First-principles data

clean (110) surface of tungsten in comparison with amorphous SiO₂ bearing 4.1 OH per square nanometer, initial uptake of tetrakis(ethylmethylamido)hafnium after the inhibitor acetic acid (100 Pa; a layer with a one-molecule gap in each cell wherever it stays), precursor pressure at the surface 10 Pa by transition-state theory on rev-vdW-DF2//r2SCAN+rVV10 (no better than guessing on published processes) (remark: this method missed its lab check on sticking probabilities; first steps on ideal surfaces, not a film's selectivity; one patch of a glass that a learned potential made; the slab has a lower form; this approach missed its lab check on selectivity; uptake on SiO2 is rough; uptake on W(110) is rough) => log10 of the uptake selectivity for W(110) over SiO₂ (ratio of rates) at 150 °C -24.0